bare, unpassivated (101) surface of the anatase polymorph of TiO2, surface Ti atom (bonded to 5 O, and to Cl of the adsorbate; 0.8 Å below the adsorbate-free surface's top heavy atom; one of 3 alike) beside intact adsorbed TiCl4, θ = 0.86 nm⁻² by r2SCAN+rVV10 → shortest Ti-O bond distance 1.86 angstrom, length of the longest titanium–oxygen bond 2.05 angstrom, interatomic distance of the Ti-Cl bond (substrate to adsorbate) 2.41 angstrom